Compound, Symmetry, Theory, Result
BaCdGeS4, "Ama2, orthorhombic", r2SCAN+rVV10, "largest squared coupling factor of the longitudinal thickness mode 1.5 %; highest longitudinal piezoelectric charge constant 5.0 pC/N; e33,max 0.30 C/m²; highest e31,f of a substrate-clamped film 0.24 C/m²; maximum longitudinal piezoelectric voltage coefficient 58.8 mV m/N; (e31,f²/ε)_max 0.8 GPa"
Y4Rh3, "R-3m, rhombohedral", DFT (PBEsol), magnetic moment 0.00 μB/atom